compound & system & functional & remark & calculated band gap (of a single domain, on the supercell's k-mesh) [eV] & calculated band gap (with the walls, on the supercell's k-mesh) [eV] & valence band edge relative to a single domain's [eV] & conduction band edge relative to a single domain's [eV] \\
\hline
180-degree domain wall lying in (100) in ferroelectric Pca21 ZrO2 & with the tetragonal pattern reversed and the polar layers in register, at -1% biaxial strain across the polar axis & r²SCAN+rVV10 & not checked against measurements & 4.39 & 4.19 & 0.11 & -0.09 \\